{"formula": "TbCrO4", "sg": "I4_1/a, #88", "xc": "r2SCAN", "strongest hopping in the frontier d bands [eV]": 0.075, "spread of the frontier d orbitals' levels [eV]": 0.20, "width W of the frontier d bands [eV]": 0.87, "dimensions in which the strong hoppings join the ions": 3}
{"formula": "K2CuF4", "sg": "Cmce", "xc": "PBEsol", "strongest hopping in the frontier d bands [eV]": 0.071, "spread of the frontier d orbitals' levels [eV]": 0.00, "width of the frontier d band [eV]": 0.49, "dimensions in which the strong hoppings join the ions": 1}
{"formula": "CaV2O5", "sg": "Pmmn, #59", "xc": "r2SCAN", "strongest hopping in the frontier d bands [eV]": 0.237, "spread of the frontier d orbitals' levels [eV]": 0.00, "width of the frontier d band [eV]": 1.23, "dimensions in which the strong hoppings join the ions": 0.00}